Simulation summary

ZrSnS4 (C2/m, #12), neutral V(S) (next to 2 Sn and 1 Zr), 36-atom cell, from the pure elements / LDA (remark: doubtful: it includes the strain energy of another functional's geometry) / formation energy: 2.16 eV
Pt7Ag5 (P2/m), neutral Pt-on-Ag antisite (next to 8 Ag and 4 Pt), 24-atom cell, Pt-rich / PET-OMat-S (machine-learned potential) / formation energy: 0.25 eV
BaPtPdIn2 (P4/nmm), neutral In vacancy (4-fold site), 30-atom cell, from the pure elements / HSE06 (remark: doubtful: it includes the strain energy of another functional's geometry) / formation energy: 1.90 eV
H8CdCuO4Cl4 (P-1, #2), neutral V(H) (site 3 of 4), 36-atom cell, from the pure elements / HSE06 (remark: doubtful: it includes the strain energy of another functional's geometry) / formation energy: 3.19 eV
YNb2Fe2 (I4/mmm, #139), neutral V(Fe), 25-atom cell, from the pure elements / r2SCAN+rVV10 (remark: doubtful) / formation energy: 1.07 eV
Ti4CrCN4 (C2/m, #12), neutral C(N) (next to 2 Cr and 4 Ti), 30-atom cell, from the pure elements / WC (remark: not the ground state; doubtful: it includes the strain energy of another functional's geometry) / formation energy: 2.02 eV
Sn2S3Te (P3m1, #156), neutral V(Te), 24-atom cell, from the pure elements / rev-vdW-DF2 / formation energy: 0.20 eV
SrCa6Mg2 (P4/mmm, #123), neutral V(Ca) (site 2 of 3), 36-atom cell, from the pure elements / SevenNet-0 (machine-learned potential) / formation energy: 0.50 eV
PbB2ZrO6 (R-3), neutral B interstitial, 30-atom cell, from the pure elements / PBEsol / formation energy: 3.57 eV
Cs2ThBr5I (I4mm, #107), neutral H(i), 36-atom cell, from the pure elements / r²SCAN / formation energy: 2.29 eV
Ca2ZrPd9 (P4/mmm), neutral Zr-on-Ca antisite, 24-atom cell, from the pure elements / LDA (remark: doubtful: it includes the strain energy of another functional's geometry) / formation energy: -1.42 eV
CsH5P2O8 (P-1, #2), neutral V(O) (site 8 of 8), 32-atom cell, from the pure elements / SevenNet-0 (machine-learned potential) / formation energy: 3.38 eV
NdFe4Al8 (I4/mmm, #139), neutral Fe(Al) (14-fold site), 26-atom cell, from the pure elements / r²SCAN (remark: doubtful: it includes the strain energy of another functional's geometry) / formation energy: 0.61 eV
Ca3Pd2As4 (C2/m, #12), neutral V(As) (next to 2 As and 1 Pd), 36-atom cell, from the pure elements / HSE06 (remark: doubtful: it includes the strain energy of another functional's geometry) / formation energy: 0.95 eV
Y3Sc3IrTe2 (P31m, #157), neutral N(i), 27-atom cell, from the pure elements / r²SCAN / formation energy: -2.83 eV
Sc2Co3Al (R-3m), neutral B interstitial, 24-atom cell, from the pure elements / PET-OMat-S (machine-learned potential) / formation energy: 0.37 eV